compound; space group; system; functional; remark; relaxed ΔW_sep per Cu atom (bulk-to-surface E_seg, negative if embrittling) [eV]; relative change in relaxed work of separation with respect to the pure crystal [%]; Griffith work of fracture after relaxation (both fracture surfaces together) [J/m^2]
NiAl; Pm-3m; cleavage through a sheet of Cu on Ni sites in the (110) plane, 2.16 Cu per nm² or 1 per 4 primitive cells of the plane, neutral cell, cut between atomic planes 2.02 Å apart, with Ni and Al outermost on both sides; PBEsol on rescaled r²SCAN geometries; not checked against measurements; -0.37; -3.6; 3.49